CsCl-type MnZn
functional: r²SCAN
magnetisation with non-collinear order allowed: 0.95 T
stabilization energy of the lowest collinear or noncollinear state relative to the ferromagnet: 92 meV per magnetic atom